Computed values

## hydroxylated monoclinic HfO2(-111), with 2.3 terminal OH and 2.3 bridging OH per nm², HfCl4 adsorbed on a full inhibitor layer of butanethiol (bound by BuSH + OH* → C4H9S* + H2O; 3.8 per nm²), 1.31 nm² cell
transition-state theory on rev-vdW-DF2//r2SCAN+rVV10 results
remark: not checked against measurements; it binds more strongly between the inhibitors; rates may be too high at low temperature; with estimated vibrations
molecular desorption activation energy from the local Arrhenius slope at 250 °C: 0.73 eV
log10(k_des/s⁻¹) for molecular desorption at 150 °C: 9.7
log10(k_des/s⁻¹) for molecular desorption at 250 °C: 11.4
log10(k_des/s⁻¹) for molecular desorption at 350 °C: 12.5

## bare (110) face of tungsten, bis(cyclopentadienyl)dihydridomolybdenum adsorbed on a full inhibitor layer of butanethiol (bound by BuSH → C4H9S* + ½ H2; 6.1 per nm²), less one molecule per cell,, 1.48 nm² cell
transition-state theory on r2SCAN+rVV10 results
remark: not checked against measurements; the reference layer relaxed to a lower form; with estimated vibrations
molecular desorption activation energy from the local Arrhenius slope at 250 °C: 0.46 eV
log10 of the pre-exponential for desorption of the adsorbed molecule without reaction, in s⁻¹, at 250 °C: 17.0
log10(k_des/s⁻¹) for molecular desorption at 150 °C: 11.6
log10(k_des/s⁻¹) for molecular desorption at 250 °C: 12.6

## α-cristobalite SiO2(101) with 4.9 Q³ silanols per nm², (1-ethyl-1,4-cyclohexadiene)(ethylbenzene)ruthenium adsorbed, 1.63 nm² cell
transition-state theory on optB88-vdW//r2SCAN+rVV10 results
remark: not checked against measurements
molecular desorption activation energy from the local Arrhenius slope at 250 °C: 1.02 eV
log10(k_des/s⁻¹) for molecular desorption at 150 °C: 6.4
log10(k_des/s⁻¹) for molecular desorption at 250 °C: 8.8
log10(k_des/s⁻¹) for molecular desorption at 350 °C: 10.3
log10(k_des/s⁻¹) for molecular desorption at 450 °C: 11.4

## clean TiN(100) surface, dimethylbis(methylcyclopentadienyl)hafnium adsorbed, 1.78 nm² cell
transition-state theory on optB88-vdW//r2SCAN+rVV10 results
remark: not checked against measurements
molecular desorption activation energy from the local Arrhenius slope at 250 °C: 1.11 eV
log10(k_des/s⁻¹) for molecular desorption at 150 °C: 4.8
log10(k_des/s⁻¹) for molecular desorption at 250 °C: 7.4
log10(k_des/s⁻¹) for molecular desorption at 350 °C: 9.1
log10(k_des/s⁻¹) for molecular desorption at 450 °C: 10.3

## bare Ru(0001), HfCl4 adsorbed on a full inhibitor layer of (dimethylamino)dimethyl(octyl)silane (bound by SiMe2(nOct)(NMe2) → SiC12H28N* + ½ H2; 1.9 per nm²), 1.57 nm² cell
transition-state theory on rev-vdW-DF2//r2SCAN+rVV10 results
remark: not checked against measurements; it binds more strongly between the inhibitors; the inhibitors move aside, over an unknown barrier; with estimated vibrations
molecular desorption activation energy from the local Arrhenius slope at 250 °C: 0.39 eV
log10(k_des/s⁻¹) for molecular desorption at 150 °C: 11.9
log10(k_des/s⁻¹) for molecular desorption at 250 °C: 12.8